Calculations on LaWN3 in P21/m with PBEsol yield an enthalpy of formation of -1.11 eV atom⁻¹.
Calculations on Ga2TeSSe in Cc with HSE06 yield an enthalpy of formation of -0.63 eV atom⁻¹.
Calculations on Mg2SrS3 in P-3m1 with MS2 (remark: doubtful: it includes the strain energy of another functional's geometry) yield an enthalpy of formation of -1.79 eV atom⁻¹.
With r²SCAN, we obtain for CsSr2F5 in I4/mmm an enthalpy of formation of -3.75 eV atom⁻¹.
With PET-MAD-S 1.6 (machine-learned potential), we obtain for Cd2SbI in I-42d an enthalpy of formation of -0.38 eV atom⁻¹.
With PET-OMat-S+D3(BJ) (machine-learned potential), we obtain for In2S2BrI in Cm an enthalpy of formation of -0.78 eV atom⁻¹.
With rMS-RPBEl, we obtain for BaLaZn2Si2 in P-3m1 an enthalpy of formation of -0.49 eV atom⁻¹.
With rVV10, we obtain for TiAsH in F-43m an enthalpy of formation of 0.03 eV atom⁻¹.
With MACE-MPA-0 (machine-learned potential), we obtain for Ti2TaW2N5 in P3m1 an enthalpy of formation of -0.92 eV atom⁻¹.
Calculations on Ta2AgGa5 in P4/mmm with BEEF-vdW yield an enthalpy of formation of 0.06 eV atom⁻¹.
With LDA, we obtain for ZrWIr6 in P4/mmm an enthalpy of formation of -0.59 eV atom⁻¹.
With PBEsol, we obtain for Sc4Ag4AlIn3 in Imm2 (remark: doubtful: it relaxed to a cell whose proportions differ from the given one's by over 8%) an enthalpy of formation of -0.39 eV atom⁻¹.
Calculations on La3Y3MgIn2Al3 in Imm2 with PET-OMat-S (machine-learned potential) yield an enthalpy of formation of -0.39 eV atom⁻¹.
Calculations on LaPdCuGa in R3m with r2SCAN+rVV10 yield an enthalpy of formation of -0.59 eV atom⁻¹.
Calculations on KRbAuBr3F in Pm with r²SCAN yield an enthalpy of formation of -1.53 eV atom⁻¹.
With PET-MAD-S 1.6 (machine-learned potential), we obtain for SrLiSF in P4/nmm an enthalpy of formation of -2.81 eV atom⁻¹.
With WC, we obtain for Sr3Lu4O9 in R3 (remark: doubtful: it includes the strain energy of another functional's geometry) an enthalpy of formation of -3.28 eV atom⁻¹.
Calculations on Ta2AuMg in P4/mmm with rSCAN yield an enthalpy of formation of 0.18 eV atom⁻¹.
Calculations on La2YScO6 in P-6m2 with MACE-MPA-0 (machine-learned potential) yield an enthalpy of formation of -3.40 eV atom⁻¹.
Calculations on BAl3P3Sb in P3m1 with r²SCAN yield an enthalpy of formation of -0.22 eV atom⁻¹.
Calculations on ZrTaNb2Ge2 in P4mm with optB86b-vdW (remark: doubtful: it includes the strain energy of another functional's geometry) yield an enthalpy of formation of -0.50 eV atom⁻¹.
With rev-vdW-DF2, we obtain for TaMoGe2Si2 in Amm2 an enthalpy of formation of -0.19 eV atom⁻¹.
With PBEsol, we obtain for RbKAgNbO4 in I-4 an enthalpy of formation of -1.83 eV atom⁻¹.
Calculations on In6AlP7 in R3m with PET-OMat-S (machine-learned potential) yield an enthalpy of formation of -0.27 eV atom⁻¹.
Calculations on SrLiSi in P63/mmc with PET-OMat-S (machine-learned potential) yield an enthalpy of formation of -0.22 eV atom⁻¹.
Calculations on HgMg4S5 in I-4m2 with rev-vdW-DF2 yield an enthalpy of formation of -1.22 eV atom⁻¹.
With HSE06, we obtain for Ti3TaMoAl in I4/mmm an enthalpy of formation of -0.12 eV atom⁻¹.
Calculations on PdAuAgIn in I-4m2 with LDA yield an enthalpy of formation of -0.28 eV atom⁻¹.
With r²SCAN, we obtain for Y6Sb3AsSe2 in C2 an enthalpy of formation of -1.71 eV atom⁻¹.
With PBEsol, we obtain for RbScSnBr6 in P312 an enthalpy of formation of -1.58 eV atom⁻¹.
Calculations on Na2CdGeSe3S in Cm with PBEsol yield an enthalpy of formation of -0.71 eV atom⁻¹.
Calculations on AlBiO4 in Cmcm with PBEsol+D3(BJ) (remark: doubtful: it includes the strain energy of another functional's geometry) yield an enthalpy of formation of -1.62 eV atom⁻¹.